Calculations on the reaction C8H11O2Si* + H* → C6H6 + C2H6O2Si* at a full inhibitor layer of trimethoxy(phenyl)silane (bound by SiPh(OMe)3 + H* → SiC8H11O2* + CH4O; 2.1 per nm²) on OH-terminated amorphous SiO2 (4.1 OH nm⁻²) (supercell area of 1.45 nm²) with r2SCAN+rVV10 (remark: one patch of a glass that a learned potential made; the slab has a lower form) yield a transition-state Bader charge of the reacting O atom of -1.56 e, a transition-state Bader charge of the reacting H atom of 0.20 e, a transition-state Bader charge of the reacting Si atom of 3.21 e and a transition-state Bader charge of the reacting C atom of -0.45 e.